DFT results

At the r2SCAN-D4//ωB97X-D3(BJ) level, the process MgBr(g) + e⁻ → Mg(g) + Br⁺(g) + 2e⁻ (remark: not checked against measurements) shows a minimum energy thermochemically required for the reaction at 0 K of 14.78 eV.
At the r2SCAN-D4//ωB97X-D3(BJ) level, the gas-phase dissociative electron attachment e⁻ + InH2(NEtMe) → InH2⁻ + NEtMe (remark: not checked against measurements) shows a minimum energy thermochemically required for the reaction at 0 K of 1.13 eV.
At the PBE0-D3(BJ)//ωB97X-D3(BJ) level, the gas-phase dissociative electron attachment e⁻ + Zn(SMe)2 → Zn(SMe)⁻ + SMe (remark: not checked against measurements) shows a minimum energy thermochemically required for the reaction at 0 K of 1.62 eV.
At the B2GP-PLYP-D3(BJ)//ωB97X-D3(BJ) level, the gas-phase dissociative ionization e⁻ + CF3COOH → CF2C(O)OH + F⁺ + 2 e⁻ (parent molecule: trifluoroacetic acid) (remark: this method's mean absolute error is over its lab check's limit) shows a minimum energy thermochemically required for the reaction at 0 K of 22.33 eV.
According to ωB97M-V//ωB97X-D3(BJ), the gas-phase dissociative ionization e⁻ + VO(OMe)3 → VO(OMe)2⁺ + OCH3 + 2 e⁻ (remark: not checked against measurements) has a minimum energy thermochemically required for the reaction at 0 K of 11.67 eV.
At the r2SCAN-D4//ωB97X-D3(BJ) level, the gas-phase ion-pair formation e⁻ + Rh(CO)(NO) → Rh(CO)⁺ + NO⁻ + e⁻ (remark: not checked against measurements) shows a minimum energy thermochemically required for the reaction at 0 K of 10.55 eV.
At the PBE0-D3(BJ)//ωB97X-D3(BJ) level, the dissociation of an isolated NbO2F molecule into NbO2 and F⁻ upon capture of a free electron (remark: not checked against measurements) shows a minimum energy thermochemically required for the reaction at 0 K of 2.72 eV.
According to PBE0-D3(BJ)//ωB97X-D3(BJ), the gas-phase dissociative electron attachment e⁻ + Si(NH2)(OMe) → Si(OMe) + NH2⁻ (remark: not checked against measurements) has a minimum energy thermochemically required for the reaction at 0 K of 3.78 eV.
At the PBE0-D3(BJ)//ωB97X-D3(BJ) level, dissociative ionization of gaseous Ti(SiH3)Cl3 by electron impact to give rearranged Ti(SiH3)Cl2⁺, neutral Cl and 2 outgoing electrons (remark: not checked against measurements) shows a minimum energy thermochemically required for the reaction at 0 K of 11.94 eV.
According to r2SCAN-D4//ωB97X-D3(BJ), the gas-phase dissociative electron attachment e⁻ + WMe5 → WMe4 + CH3⁻ (remark: not checked against measurements) has a minimum energy thermochemically required for the reaction at 0 K of 1.70 eV.
According to PBE0-D3(BJ)//ωB97X-D3(BJ), the gas-phase dissociative electron attachment e⁻ + InMe(NEtMe) → InMe + NEtMe⁻ (remark: not checked against measurements) has a minimum energy thermochemically required for the reaction at 0 K of 0.53 eV.
According to ωB97M-V//ωB97X-D3(BJ), the gas-phase dissociative electron attachment e⁻ + Sb(CF3) → Sb⁻ + CF3 (remark: not checked against measurements) has a minimum energy thermochemically required for the reaction at 0 K of 1.06 eV.
At the ωB97M-V//ωB97X-D3(BJ) level, dissociative electron ionisation of an isolated Co(SiCl3)(CO)4 molecule into Co(CO)4⁺, neutral SiCl3 and 2 outgoing electrons (remark: not checked against measurements; the double hybrid and the other functionals disagree; a ground state's spin is unsure) shows a minimum energy thermochemically required for the reaction at 0 K of 9.57 eV.
According to ωB97M-V//ωB97X-D3(BJ), dissociative electron attachment to gas-phase SiH2(NSi2H6) yielding SiH(NSi2H6)⁻ + H (remark: not checked against measurements) has a minimum energy thermochemically required for the reaction at 0 K of 1.48 eV.
According to ωB97M-V//ωB97X-D3(BJ), the gas-phase dissociative electron attachment e⁻ + SiH(OMe) → Si(OMe) + H⁻ (remark: not checked against measurements) has a minimum energy thermochemically required for the reaction at 0 K of 2.46 eV.
At the ωB97M-V//ωB97X-D3(BJ) level, the gas-phase dissociative ionization e⁻ + TaCl2(NMe2) → TaCl2 + NMe2⁺ + 2 e⁻ (remark: not checked against measurements; a ground state's spin is unsure; spin-contaminated; the ion is taken intact, though it has a lower isomer) shows a minimum energy thermochemically required for the reaction at 0 K of 12.92 eV.
According to PBE0-D3(BJ)//ωB97X-D3(BJ), the gas-phase DEA process e⁻ + W(NH2) → W + NH2⁻ (remark: not checked against measurements; includes a large, rough spin-orbit shift; a ground state's spin is unsure) has a minimum energy thermochemically required for the reaction at 0 K of 2.92 eV.
According to B2GP-PLYP-D3(BJ)//ωB97X-D3(BJ), the gas-phase reaction e + TaF4(NCO) → NCO⁺ + TaF4 + 2e (remark: not checked against measurements) has a minimum energy thermochemically required for the reaction at 0 K of 16.50 eV.
According to r2SCAN-D4//ωB97X-D3(BJ), the dissociation of an isolated AlH2(OH2) molecule into AlH(OH2) and H⁻ upon capture of a free electron (remark: not checked against measurements; a structure keeps a stray imaginary mode) has a minimum energy thermochemically required for the reaction at 0 K of 1.86 eV.
At the PBE0-D3(BJ)//ωB97X-D3(BJ) level, the reaction Li(O2CH)(g) + e⁻ → Li⁺(g) + O2CH⁻(g) + e⁻ (remark: not checked against measurements) shows a minimum energy thermochemically required for the reaction at 0 K of 7.29 eV.
According to CCSD(T)//ωB97X-D3(BJ), ZrClBr2⁺ formation from gas-phase ZrClBr3 (e⁻ + ZrClBr3 → ZrClBr2⁺ + Br + 2e⁻) (remark: not checked against measurements) has a minimum energy thermochemically required for the reaction at 0 K of 11.95 eV.
At the r2SCAN-D4//ωB97X-D3(BJ) level, the gas-phase dissociative ionization e⁻ + SiH(NH2)2 → Si(NH2)2 + H⁺ + 2 e⁻ (remark: not checked against measurements) shows a minimum energy thermochemically required for the reaction at 0 K of 15.51 eV.
According to B2GP-PLYP-D3(BJ)//ωB97X-D3(BJ), dissociative electron ionisation of an isolated Sn(SH)2 molecule into Sn(SH)⁺, neutral SH and 2 outgoing electrons (remark: not checked against measurements) has a minimum energy thermochemically required for the reaction at 0 K of 10.09 eV.
At the ωB97M-V//ωB97X-D3(BJ) level, dissociative electron attachment to gas-phase ZrOF2 yielding ZrOF⁻ + F (remark: not checked against measurements) shows a minimum energy thermochemically required for the reaction at 0 K of 5.09 eV.
At the B2GP-PLYP-D3(BJ)//ωB97X-D3(BJ) level, the gas-phase dissociative electron attachment e⁻ + NiCl2(OMe2) → NiCl(OMe2) + Cl⁻ (remark: not checked against measurements) shows a minimum energy thermochemically required for the reaction at 0 K of -0.68 eV.
At the r2SCAN-D4//ωB97X-D3(BJ) level, the dissociation of an isolated NbCl5(PH3) molecule into NbCl4(PH3) and Cl⁻ upon capture of a free electron (remark: not checked against measurements) shows a minimum energy thermochemically required for the reaction at 0 K of -0.45 eV.
According to CCSD(T)//ωB97X-D3(BJ), dissociative electron attachment to gas-phase TaO2Br yielding TaOBr⁻ + O (remark: not checked against measurements) has a minimum energy thermochemically required for the reaction at 0 K of 5.03 eV.
At the ωB97M-V//ωB97X-D3(BJ) level, the gas-phase ion-pair formation e⁻ + WF6(NHMe2) → WF6⁻ + HNMe2⁺ + e⁻ (remark: not checked against measurements) shows a minimum energy thermochemically required for the reaction at 0 K of 5.67 eV.
According to r2SCAN-D4//ωB97X-D3(BJ), dissociative electron attachment to gas-phase GeF2Br2 yielding GeFBr2⁻ + F (remark: not checked against measurements) has a minimum energy thermochemically required for the reaction at 0 K of 1.26 eV.
According to CCSD(T)//ωB97X-D3(BJ), the gas-phase dissociative electron attachment e⁻ + XeF3 → XeF2 + F⁻ (remark: not checked against measurements) has a minimum energy thermochemically required for the reaction at 0 K of -3.32 eV.
According to ωB97M-V//ωB97X-D3(BJ), the gas-phase dissociative ionization e⁻ + ZnCl2(NHMe2) → ZnCl(NHMe2)⁺ + Cl + 2 e⁻ (remark: not checked against measurements) has a minimum energy thermochemically required for the reaction at 0 K of 10.51 eV.
At the PBE0-D3(BJ)//ωB97X-D3(BJ) level, the gas-phase ion-pair formation e⁻ + Re(OMe) → Re⁺ + OCH3⁻ + e⁻ (remark: not checked against measurements) shows a minimum energy thermochemically required for the reaction at 0 K of 8.93 eV.